crystal & space group & system & functional & ionization energy [eV] \\
\hline
ordered AlP0.5As0.5(100) surface & Pmn21 & 9.9 Å film & GGA-PBEsol & 5.53 \\